Calculated properties

| compound | space group | case | theory | result |
|---|---|---|---|---|
| CsPd2F5 | C2/c | neutral F vacancy (site 1 of 2), 32-atom cell | DFT (PBEsol) | density of states within about 0.4 eV of the Fermi level 0.356 states/eV per atom |
| ScHf2Pt2 | P4/mbm | neutral Pt vacancy, 30-atom cell | vdW-DF2 | density of states within about 0.4 eV of the Fermi level 1.059 states/eV per atom |
| Sc2Zn2Sn | P4/mbm | neutral Sn vacancy, 30-atom cell | r2SCAN+SOC | density of states within about 0.4 eV of the Fermi level 0.535 states/eV per atom |
| hexagonal W₃PN₂ | #190 | - | rSCAN | density of states within about 0.4 eV of the Fermi level 0.480 states/eV per atom |
| triclinic VHf₂S₃Se₃ | #1 | - | HSE06+D3(BJ) | density of states within about 0.4 eV of the Fermi level 0.076 states/eV per atom; spin polarisation near the Fermi level 78.52 %; largest spin moment on one atom 1.165 μB |
| orthorhombic Pt₂YGe | #62 | Si atom occupying a Ge lattice site, 1 of 8 replaced | HSEsol | density of states within about 0.4 eV of the Fermi level 0.283 states/eV per atom |
| Mg4La2PdPt | Amm2 | - | r2SCAN meta-GGA | density of states within about 0.4 eV of the Fermi level 0.539 states/eV per atom; shear modulus (Hill average) 27.60 GPa; Young's modulus (Hill average) 71.81 GPa; energy of mixing from Mg2LaPd and Mg2LaPt in the Cmcm structure 0.624 meV/atom; Poisson's ratio (Hill average) 0.301; longitudinal speed of sound in a polycrystal 4.038 km/s |
| rhombohedral Y₂TeSe | #160 | neutral Y vacancy (site 2 of 2), 28-atom supercell | BEEF-vdW | density of states within about 0.4 eV of the Fermi level 0.365 states/eV per atom |
| CsCl-type RuTi | - | Rh atom occupying a Ru lattice site, 1 of 16 replaced | HSE12 | density of states within about 0.4 eV of the Fermi level 0.167 states/eV per atom |
| triclinic SnSi₅C₂Ge₄ | #1 | neutral Si vacancy (site 4 of 5), 24-atom supercell | BEEF-vdW | density of states within about 0.4 eV of the Fermi level 0.148 states/eV per atom |
| orthorhombic Nb₆TaTi | #38 | - | HSE06 hybrid DFT | density of states within about 0.4 eV of the Fermi level 1.068 states/eV per atom |
| Ba2SrRu3O9 | R-3m | - | DFT-LDA | density of states within about 0.4 eV of the Fermi level 0.597 states/eV per atom |